Computed values

Within r2SCAN+rVV10, chalcopyrite MgSnSb$_{2}$ (temperature: 300) is found to have a κ$_{L}$,c(300 K) from DFT (r2SCAN) + phonon BTE of 7.85 W/(m K).
Within DFT (r2SCAN), Cs$_{5}$GeBi$_{2}$As (Pnma) (temperature: 300) is found to have a κ$_{L}$,c(300 K) from DFT (r2SCAN) + phonon BTE of 0.20 W/(m K).
Within DFT (r2SCAN), zircon-type yttrium orthoarsenate (temperature: 300) is found to have a κ$_{L}$,c(300 K) from DFT (r2SCAN) + phonon BTE of 17.96 W/(m K) and a κ$_{lat}$/α$_{linear}$ (r2SCAN, 300 K) of 3.52 MW/m.
AlCl3 (Fddd) (temperature: 300) was studied in DFT (r2SCAN), where its κ$_{L}$,c(300 K) from DFT (r2SCAN) + phonon BTE equals 4.96 W/(m K) and its relative increase in r²SCAN κ$_{lat}$ at T = 300 K on removing phonon-isotope scattering equals 1.3 %.
Within r2SCAN+rVV10, ZnAlAsSe (R3m) (temperature: 300) is found to have a κ$_{L}$,c(300 K) from DFT (r2SCAN) + phonon BTE of 16.93 W/(m K).
Within r2SCAN+D4, Ge$_{2}$Si$_{4}$As (P$\bar{3}$m1) (temperature: 300) is found to have a κ$_{L}$,c(300 K) from DFT (r2SCAN) + phonon BTE of 3.57 W/(m K).
Within DFT (r2SCAN), Rb2TlCdGaSe4 (P212121) (temperature: 300) is found to have a κ$_{L}$,c(300 K) from DFT (r2SCAN) + phonon BTE of 0.19 W/(m K).
BeB2O4 (I-42d) (temperature: 300) was studied in DFT (r2SCAN), where its κ$_{L}$,c(300 K) from DFT (r2SCAN) + phonon BTE equals 142.54 W/(m K).